{"formula": "LiInCl2", "sg": "Ima2", "xc": "r2SCAN + SOC", "magnitude of the valence-band spin splitting [meV]": 5, "conduction band spin-splitting energy [meV]": 8, "spin-splitting strength α in the conduction band [eV Å]": 0.14}